Within DFT-PBE, Co1 Fe14 N4 Ni1 (I4/mmm) is found to have a formation energy per atom of -0.03 eV/atom.
A sheet of As2Se3 (arsenic triselenide) (P2_1/c) (1 layer) was studied in PBE+D3(BJ), where its formation energy per atom equals 0.05 eV/atom.
Sr2HfTiO6 (P4/mmm) was studied in DFT-PBEsol, where its formation energy per atom equals -3.37 eV/atom.
Ge1 Ru2 Si1 (P2_1) was studied in PET-MAD-S 1.6+D3(BJ) (machine-learned potential), where its formation energy per atom equals -0.48 eV/atom.
Ga2 In1 O6 Sc1 (R3) was studied in DFT-PBE, where its formation energy per atom equals -2.16 eV/atom.
Bi2 Ni1 Pd1 (P-3m1) was studied in DFT-PBEsol, where its formation energy per atom equals -0.18 eV/atom.
Within r2SCAN+SOC, Pd1 Th1 (Pnma) (remark: doubtful: it includes the strain energy of another functional's geometry) is found to have a formation energy per atom of -0.79 eV/atom.
Within DFT (r2SCAN), NbW3Se7S (Pm) (remark: doubtful: it includes the strain energy of another functional's geometry) is found to have a formation energy per atom of -0.61 eV/atom.
Within PET-OMat-S (machine-learned potential), As1 In4 N1 P2 (R3m) is found to have a formation energy per atom of -0.03 eV/atom.
Within MACE-MPA-0 (machine-learned potential), Y3ScB8 (P6/mmm) is found to have a formation energy per atom of -0.62 eV/atom.
Pd2NiIr5Si8 (Cm) was studied in DFT-PBE (remark: doubtful: it includes the strain energy of another functional's geometry), where its formation energy per atom equals -0.63 eV/atom.
β-quartz GeO2 (P6222) was studied in vdW-DF-cx, where its formation energy per atom equals -1.56 eV/atom. In the lab, GeO2 (phase not stated) shows a formation enthalpy of -551 kJ/mol (298 K).